Computed values

wz-AlN:Mg,Ti with 8.33% Mg and 8.33% Ti as percentages of all cation sites (ε = 0% (biaxial), (0001) film, Al40Mg4Ti4N48 SQS supercell, collective wurtzite-to-wurtzite inversion via the layered-hexagonal geometry) was studied in HSE06 on r2SCAN+rVV10 geometries (remark: not checked against measurements), where its activation barrier for ferroelectric switching equals 316.3 meV per formula unit.
Within r2SCAN meta-GGA, wurtzite ZnO with Be on 25% of the cation sites (stress-free, one quasi-random Zn36Be12O48 cell, lowest unconstrained path found for polarization reversal in 48 formula units) (remark: not checked against measurements) is found to have an activation barrier for ferroelectric switching of 46.4 meV per formula unit.
Within HSE06 on r2SCAN+rVV10 geometries, the polar o-phase of HfO2 (Pca2_1) with Si substituting 3.12% of the cations and 1.56% of the O sites left vacant without charge compensation (σ = 0, Hf31SiO63 SQS (one configuration), homogeneous P reversal through P4_2/nmc) (remark: not checked against measurements) is found to have an activation barrier for ferroelectric switching of 46.7 meV per formula unit.
Y-substituted wurtzite GaN (8.33% cation-site substitution) ((0001) film, -2% biaxial strain, one Ga44Y4N48 SQS, lowest-barrier unconstrained switching path found, 48 f.u.) was studied in HSE06 on r2SCAN+rVV10 geometries (remark: not checked against measurements), where its activation barrier for ferroelectric switching equals 97.1 meV per formula unit.
In-substituted wurtzite AlN (16.7% cation-site substitution) (ε = -1% (biaxial), (0001) film, Al40In8N48 SQS supercell, collective wurtzite-to-wurtzite inversion via the layered-hexagonal geometry) was studied in HSE06 on r2SCAN+rVV10 geometries (remark: not checked against measurements), where its activation barrier for ferroelectric switching equals 578.4 meV per formula unit.
Gd–Ti co-doped polar o-phase ZrO2 (Pca2_1) with Gd on 6.25% and Ti on 3.12% of cation sites, compensated by vacancies on 1.56% of O sites (zero external stress, single Zr29Gd2TiO63 SQS cell, lowest-lying free (unconstrained) switching path found, 32-f.u. cell) was studied in DFT (PBEsol) (remark: not checked against measurements), where its activation barrier for ferroelectric switching equals 14.1 meV per formula unit.
Within r2SCAN+rVV10, Ba-substituted polar orthorhombic ZrO2 with Ba on 3.12% of cation sites and 1.56% of the O sites vacant to compensate it ((001) film, -2% biaxial strain, Zr31BaO63 SQS cell, homogeneous polarization switching via Pbcm with O crossing the cation planes) (remark: not checked against measurements) is found to have an activation barrier for ferroelectric switching of 110.7 meV per formula unit, a ΔE between final and initial polarization states, E_final − E_initial, with dopants kept on their original sites of -0.1 meV per formula unit and a spontaneous polarisation along c, taken as half the switched charge of 60.9 μC cm⁻².
Within r2SCAN meta-GGA, La-substituted wurtzite GaN (8.33% cation-site substitution) ((0001) film, -3% biaxial strain, one Ga44La4N48 SQS, lowest-barrier unconstrained switching path found, 48 f.u.) (remark: not checked against measurements) is found to have an activation barrier for ferroelectric switching of 86.8 meV per formula unit.
Within r2SCAN+rVV10, Ba-substituted polar orthorhombic HfO2 with Ba on 3.12% of cation sites and 1.56% of the O sites vacant to compensate it (-3% biaxially strained (001) film, disorder represented by a single Hf31BaO63 SQS, concerted polarization flip along the tetragonal pathway) (remark: not checked against measurements) is found to have an activation barrier for ferroelectric switching of 111.2 meV per formula unit, a ΔE between final and initial polarization states, E_final − E_initial, with dopants kept on their original sites of 67.5 meV per formula unit and a spontaneous polarisation along c, taken as half the switched charge of 56.9 μC cm⁻².
In-substituted wurtzite AlN (4.17% cation-site substitution) (zero stress, single Al46In2N48 SQS, homogeneous polarization switching via the nonpolar h-BN-like phase) was studied in DFT (PBEsol) (remark: not checked against measurements), where its activation barrier for ferroelectric switching equals 217.0 meV per formula unit, its ΔE between final and initial polarization states, E_final − E_initial, with dopants kept on their original sites equals 0.0 meV per formula unit and its spontaneous polarisation along c, taken as half the switched charge equals 132.9 μC cm⁻².
Sc-substituted polar orthorhombic ZrO2 with Sc on 6.25% of cation sites and 1.56% of the O sites vacant to compensate it ((111) film, -1% biaxial strain, Zr30Sc2O63 SQS cell, homogeneous polarization switching via Pbcm with O crossing the cation planes) was studied in r2SCAN meta-GGA (remark: not checked against measurements), where its activation barrier for ferroelectric switching equals 138.9 meV per formula unit, its ΔE between final and initial polarization states, E_final − E_initial, with dopants kept on their original sites equals 4.0 meV per formula unit and its spontaneous polarisation along c, taken as half the switched charge equals 66.7 μC cm⁻².
Within r2SCAN meta-GGA, polar orthorhombic (Pca21) HfO2 with V on 6.25% of the cation sites and N on 3.12% of the anion sites (stress-free, one quasi-random Hf30V2O62N2 cell, uniform polarization reversal with the polar and spacer layers swapping roles) (remark: not checked against measurements) is found to have an activation barrier for ferroelectric switching of 41.4 meV per formula unit, a ΔE between final and initial polarization states, E_final − E_initial, with dopants kept on their original sites of 19.5 meV per formula unit and a spontaneous polarisation along c, taken as half the switched charge of 44.8 μC cm⁻².
Within HSE06 on r2SCAN+rVV10 geometries, Fe-substituted polar orthorhombic Hf0.5Zr0.5O2 with Fe on 12.5% of cation sites and 3.12% of the O sites vacant to compensate it (σ = 0, one Hf14Zr14Fe4O62 SQS supercell, coherent polarization reversal with polar/spacer layer exchange) (remark: not checked against measurements; an electronic state is unsure) is found to have an activation barrier for ferroelectric switching of 72.1 meV per formula unit.
Si-substituted Pca2₁ HfO2, 6.25% of cation sites (+1% biaxially strained (001) film, disorder represented by a single Hf30Si2O64 SQS, concerted polarization flip, polar and spacer layers exchanging roles) was studied in HSE06 on r2SCAN+rVV10 geometries (remark: not checked against measurements; the polar phase is strongly distorted; the path passes a structure below both polar states; may be too low, as this method's own top may lie elsewhere), where its activation barrier for ferroelectric switching equals 4.6 meV per formula unit.
Fe-substituted polar orthorhombic ZrO2 with Fe on 12.5% of cation sites and 3.12% of the O sites vacant to compensate it (σ = 0, one Zr28Fe4O62 SQS supercell, coherent polarization reversal with polar/spacer layer exchange) was studied in DFT-LDA (remark: not checked against measurements), where its activation barrier for ferroelectric switching equals 55.2 meV per formula unit, its ΔE between final and initial polarization states, E_final − E_initial, with dopants kept on their original sites equals 47.5 meV per formula unit and its spontaneous polarisation along c, taken as half the switched charge equals 45.6 μC cm⁻².
Within r2SCAN meta-GGA, Bi-substituted polar orthorhombic Hf0.5Zr0.5O2 with Bi on 12.5% of cation sites and 3.12% of the O sites vacant to compensate it (zero external stress, single Hf14Zr14Bi4O62 SQS cell, lowest-lying free (unconstrained) switching path found, 32-f.u. cell) (remark: not checked against measurements) is found to have an activation barrier for ferroelectric switching of 25.7 meV per formula unit.
Within r2SCAN meta-GGA, wurtzite Al0.67Sc0.33N with substitutional Be on 12.5% of cations, charge-compensated by N vacancies on 4.17% of the N sublattice (zero external stress, single Al26Sc16Be6N46 SQS cell, lowest-lying free (unconstrained) switching path found, 48-f.u. cell) (remark: not checked against measurements) is found to have an activation barrier for ferroelectric switching of 43.0 meV per formula unit.
Ce-substituted Pca2₁ Hf0.5Zr0.5O2, 6.25% of cation sites ((001) film, -2% biaxial strain, one Hf15Zr15Ce2O64 SQS, lowest-barrier unconstrained switching path found, 32 f.u.) was studied in DFT (PBEsol) (remark: not checked against measurements), where its activation barrier for ferroelectric switching equals 31.6 meV per formula unit.
Within DFT (PBEsol), Sc-substituted wurtzite AlN (8.33% cation-site substitution) ((0001) film, -1% biaxial strain, one Al44Sc4N48 SQS, lowest-barrier unconstrained switching path found, 48 f.u.) (remark: not checked against measurements) is found to have an activation barrier for ferroelectric switching of 84.5 meV per formula unit.
B-substituted wurtzite AlN (25% cation-site substitution) (zero external stress, single Al36B12N48 SQS cell, lowest-lying free (unconstrained) switching path found, 48-f.u. cell) was studied in DFT (PBEsol) (remark: not checked against measurements), where its activation barrier for ferroelectric switching equals 64.9 meV per formula unit.
Within DFT-LDA, polar orthorhombic (Pca21) ZrO2 with La on 3.12% of the cation sites and F on 1.56% of the anion sites (stress-free, one quasi-random Zr31LaO63F cell, uniform polarization reversal through the tetragonal structure) (remark: not checked against measurements) is found to have an activation barrier for ferroelectric switching of 35.2 meV per formula unit, a ΔE between final and initial polarization states, E_final − E_initial, with dopants kept on their original sites of 1.8 meV per formula unit and a spontaneous polarisation along c, taken as half the switched charge of 53.6 μC cm⁻².
Within DFT (PBEsol), Ca-substituted polar orthorhombic HfO2 with Ca on 3.12% of cation sites and 1.56% of the O sites vacant to compensate it ((111) film, -1% biaxial strain, one Hf31CaO63 SQS, lowest-barrier unconstrained switching path found, 32 f.u.) (remark: not checked against measurements) is found to have an activation barrier for ferroelectric switching of 37.3 meV per formula unit.
Within HSE06 on r2SCAN+rVV10 geometries, polar orthorhombic (Pca21) ZrO2 with Gd on 12.5% of the cation sites and Ta on 12.5% of the cation sites (stress-free, one quasi-random Zr24Gd4Ta4O64 cell, lowest unconstrained path found for polarization reversal in 32 formula units) (remark: not checked against measurements; the saddle is unconfirmed) is found to have an activation barrier for ferroelectric switching of 6.1 meV per formula unit.
La-substituted polar orthorhombic Hf0.5Zr0.5O2 with La on 6.25% of cation sites and 1.56% of the O sites vacant to compensate it (-1% biaxially strained (001) film, disorder represented by a single Hf15Zr15La2O63 SQS, concerted polarization flip, polar and spacer layers exchanging roles) was studied in r2SCAN+rVV10 (remark: not checked against measurements), where its activation barrier for ferroelectric switching equals 59.3 meV per formula unit, its ΔE between final and initial polarization states, E_final − E_initial, with dopants kept on their original sites equals 36.6 meV per formula unit and its spontaneous polarisation along c, taken as half the switched charge equals 50.1 μC cm⁻².
Within HSE06 on r2SCAN+rVV10 geometries, Sc-substituted polar orthorhombic HfO2 with Sc on 12.5% of cation sites and 3.12% of the O sites vacant to compensate it (zero external stress, single Hf28Sc4O62 SQS cell, lowest-lying free (unconstrained) switching path found, 32-f.u. cell) (remark: not checked against measurements) is found to have an activation barrier for ferroelectric switching of 36.2 meV per formula unit.
the noncentrosymmetric orthorhombic Pca2₁ polymorph of HfO2 ((001) film, biaxial strain ε = -2%, uniform switching, oxygen passing through the cation planes via the Pbcm structure) was studied in DFT (PBEsol) (remark: not checked against measurements), where its activation barrier for ferroelectric switching equals 168.0 meV per formula unit and its spontaneous polarisation along c, taken as half the switched charge equals 66.7 μC cm⁻².
Within r2SCAN meta-GGA, Ga-substituted polar orthorhombic Hf0.5Zr0.5O2 with Ga on 6.25% of cation sites and 1.56% of the O sites vacant to compensate it ((001) film, +2% biaxial strain, Hf15Zr15Ga2O63 SQS cell, homogeneous polarization switching via Pbcm with O crossing the cation planes) (remark: not checked against measurements) is found to have an activation barrier for ferroelectric switching of 183.3 meV per formula unit, a ΔE between final and initial polarization states, E_final − E_initial, with dopants kept on their original sites of 5.3 meV per formula unit and a spontaneous polarisation along c, taken as half the switched charge of 76.8 μC cm⁻².
polar orthorhombic (Pca21) HfO2 with B on 12.5% of the cation sites and compensating vacancies on 3.12% of the O sites (stress-free, one quasi-random Hf28B4O62 cell, uniform polarization reversal with oxygen crossing the cation planes, through Pbcm) was studied in r2SCAN meta-GGA (remark: not checked against measurements), where its activation barrier for ferroelectric switching equals 240.2 meV per formula unit, its ΔE between final and initial polarization states, E_final − E_initial, with dopants kept on their original sites equals -9.7 meV per formula unit and its spontaneous polarisation along c, taken as half the switched charge equals 80.2 μC cm⁻².
Cd-substituted polar orthorhombic ZrO2 with Cd on 3.12% of cation sites and 1.56% of the O sites vacant to compensate it (σ = 0, one Zr31CdO63 SQS supercell, coherent polarization reversal with polar/spacer layer exchange) was studied in DFT-LDA (remark: not checked against measurements), where its activation barrier for ferroelectric switching equals 40.0 meV per formula unit, its ΔE between final and initial polarization states, E_final − E_initial, with dopants kept on their original sites equals 18.0 meV per formula unit and its spontaneous polarisation along c, taken as half the switched charge equals 52.6 μC cm⁻².
Within r2SCAN+rVV10, wurtzite AlN with La on 8.33% of the cation sites (stress-free, one quasi-random Al44La4N48 cell, lowest unconstrained path found for polarization reversal in 48 formula units) (remark: not checked against measurements) is found to have an activation barrier for ferroelectric switching of 55.9 meV per formula unit.
Within DFT (PBEsol), layer-ordered wurtzite AlN with La on 8.33% of cation sites, filling one basal plane after the next adjacent one (Al44La4N48 cell at zero stress, most favorable ferroelectric switching path found without constraints in 48 formula units) (remark: not checked against measurements) is found to have an activation barrier for ferroelectric switching of 70.1 meV per formula unit.
Y-substituted wurtzite Al0.67Sc0.33N (8.33% cation-site substitution) (ε = -3% (biaxial), (0001) film, Al28Sc16Y4N48 SQS supercell, collective wurtzite-to-wurtzite inversion via the layered-hexagonal geometry) was studied in HSE06 on r2SCAN+rVV10 geometries (remark: not checked against measurements), where its activation barrier for ferroelectric switching equals 407.6 meV per formula unit.